Computed values

ωB97X-D3(BJ) predicts that gaseous Ni(allyl)(hfac)⁺ (doublet, rearranged, cation of: (allyl)(hexafluoroacetylacetonato)nickel) has a shortest Ni-C distance of 2.078 Å and a shortest Ni-O distance of 1.936 Å.
HSE06 on r2SCAN geometries gives a Ga atom (bonded to 4 O at 1.82 to 1.88 Å) (the higher in coupling of 2 such) in amorphous Ga-Zn oxide (Ga:Zn = 2:1) (defect-free, quenched sample 6) (remark: such values missed their lab check; a learned potential made the glass) a quadrupole coupling C_Q of ⁷¹Ga of 18.1 MHz.
rev-vdW-DF2 predicts that the band of the skeletal bend at C bonded to four Si (mixed with the motion of the slab's own bonds; symmetric Si-C stretch of C bonded to four Si; one mode per cell) at the reacting site after the step Si2H6(g) → Si2H5* + H* (at the two atoms of one dimer (bare Si and bare C)) on bare Si(001)-2×1 (cell covering 2.4 square nanometres) (remark: not checked against measurements; the product may have lower forms) has an infrared intensity (per cell, field normal to the surface) of 0.1 km/mol.
r2SCAN+rVV10 predicts that a gain peak (mostly the antisymmetric deformation of CH3 bonded to N) in the infrared difference spectrum (after less before, reacting groups only, field normal to the surface, 20 cm-1 line width) of the step La-O-H* + Hf(NMe2)4 → La-O-Hf(NMe2)3* + HNMe2 (earlier: LaCp3 binds at O-H and loses Cp as CpH, then H2O replaces the grafted group's Cp with OH, releasing CpH (twice)) on α-cristobalite SiO$_2$(101) slab bearing 4.9 single silanols (≡Si-OH) per square nanometer of surface (cell covering 1.6 square nanometres) (remark: not checked against measurements; other bonds also changed, which the equation doesn't show; the product may have lower forms) has an infrared intensity gained (per cell, as that of one line of the same height) of 12 km/mol.